{"compound": "BiSbTe3", "space_group": "P2/m", "system": "at 0.5 GPa", "method": "optB88-vdW", "theoretical band gap [eV]": 0.00}